{"formula": "Ca2SnS4", "sg": "P21/m", "xc": "TASK", "computed offset of the lowest direct gap above the band gap from the TASK meta-GGA [eV]": 0.00}